Calculations on the interface between a-Al0.7Si0.3ON0.43 and GaN with r2SCAN with hybrid band edges (remark: a learned potential made the glass; this method failed a lab check: barrier for electrons) yield a conduction band offset (insulator relative to the semiconductor) of 2.778 eV.
With r2SCAN with HSE06 band edges, we obtain for a Hf3Si2 contact on Si(111), with Y segregation (remark: this method failed its lab check) a Φ_Bn of 0.39 eV and a Φ_Bp of 0.73 eV.
With r2SCAN with HSE06 band edges, we obtain for a NbC contact on AlP(110) (remark: this method failed a lab check: a barrier's change between two contacts on one III–V crystal; this method failed a lab check: a barrier's change between two nitrides or other such compounds on Si or Ge) a Φ_Bn of 0.53 eV and a Φ_Bp of 1.73 eV.
Calculations on 1L SnO in contact with NiSi2(110) with r2SCAN+rVV10 with HSE06 band edges (remark: this method failed a lab check: a barrier's change between two contacts, against spectra) yield a Φ_Bn of 1.533 eV and a Φ_Bp of 2.455 eV.